DFT results

With r2SCAN, we obtain for Li3Ag (I4/mmm) a near-Fermi-level density of states (DOS, window half-width ≈ 0.2 eV) of 0.342 states/eV per atom.
Calculations on PbCdS2 (P-6m2) with SCAN (remark: doubtful) yield a near-Fermi-level density of states (DOS, window half-width ≈ 0.2 eV) of 0.207 states/eV per atom.
Calculations on AuCl2Na (Amm2, No. 38) (at 3 GPa) with LDA yield a near-Fermi-level density of states (DOS, window half-width ≈ 0.2 eV) of 0.081 states/eV per atom.
With LDA, we obtain for Ge2Cr2O5 (P-3m1) a near-Fermi-level density of states (DOS, window half-width ≈ 0.2 eV) of 0.538 states/eV per atom, a spin polarization near the Fermi level of 65.82 % and a largest local spin magnetic moment μ_spin of 2.076 Bohr magnetons.
Calculations on MgMnO3 (Pm-3m, No. 221) with PBEsol (remark: doubtful) yield a near-Fermi-level density of states (DOS, window half-width ≈ 0.2 eV) of 0.181 states/eV per atom and a spin polarization near the Fermi level of 89.57 %.
Calculations on Al6CuRu2 (C2/m, No. 12) (at 10 GPa) with optB86b-vdW yield a near-Fermi-level density of states (DOS, window half-width ≈ 0.2 eV) of 0.205 states/eV per atom.
Calculations on As2BGa (R3m, No. 160) (on the lattice of GaBP2) with WC (remark: doubtful) yield a near-Fermi-level density of states (DOS, window half-width ≈ 0.2 eV) of 0.050 states/eV per atom.
With revPBE, we obtain for Fe2CoAl (P4/mmm) a near-Fermi-level density of states (DOS, window half-width ≈ 0.2 eV) of 0.810 states/eV per atom, a mean magnitude of the group velocity on the Fermi surface of 2.382 10⁵ m/s, a spin polarization near the Fermi level of -69.04 % and a largest local spin magnetic moment μ_spin of 2.421 Bohr magnetons.
With SCAN, we obtain for CoGe2Ni3Si2 (P4mm, No. 99) a near-Fermi-level density of states (DOS, window half-width ≈ 0.2 eV) of 0.194 states/eV per atom.
With LDA, we obtain for BAlSb2 (P3m1) a near-Fermi-level density of states (DOS, window half-width ≈ 0.2 eV) of 0.075 states/eV per atom.
Calculations on Co2Ge2Sr (I4/mmm, No. 139) with LDA yield a near-Fermi-level density of states (DOS, window half-width ≈ 0.2 eV) of 0.469 states/eV per atom.
With SCAN, we obtain for HfZrW2Mo2 (Imm2) a near-Fermi-level density of states (DOS, window half-width ≈ 0.2 eV) of 0.467 states/eV per atom.